DFT results

formula; space group; system; method; remark; result
bare Ni(111); -; etch step SF6(g) → 3 F (each on 1 Ni) + SF3 (near the surface, with no covalent bond to it), where the SF3 is held as a cation (SF6 breaking its S-F bond), 0.83 nm² cell; rev-vdW-DF2//r²SCAN+rVV10; not checked against measurements; "activation energy from the adsorbed state 0.31 eV; transition-state energy relative to the separated reactants 0.14 eV; barrier height for the reverse reaction 2.03 eV; overall barrier height, max(Ej − Ei) for state j after state i 0.31 eV"
Ta₂AlC; P6₃/mmc, No. 194; Sb interstitial; RPBE on r²SCAN geometries; "not checked against measurements; it pushes an atom of Al off its site"; dissolution energy of Sb, referenced to bulk Sb 3.25 eV
zinc-blende SiGe; -; Nb atom occupying a Si lattice site, an ordered alloy, charge -1, spin 1, about Td symmetry, nucleus: Si with 4 Ge at 2.38 to 2.40 Å, 3.96 Å from the atom with the most spin, mean of 12 alike; DD-PBE0 on HSE06 geometries; the isotropic part lacks core polarization; "isotropic HFCC of ²⁹Si -24.0 MHz; anisotropic ²⁹Si hyperfine constant b (A∥ = a + 2b) -0.70 MHz"
HfZrO4; Pc; F on O's site next to Ga on Hf's site, polar orthorhombic phase, Hf and Zr in alternate (001) planes, charge -1, spin 1/2, on the O site with 2 Hf and 1 Zr at a mean 2.11 Å, about C1 symmetry, nucleus: Zr with 7 O at 2.01 to 2.30 Å, 3.45 Å from the atom with the most spin; PBEsol on HSE06 geometries; this charge is never the stable one; net spin within the atom's Voronoi cell 0.013 electrons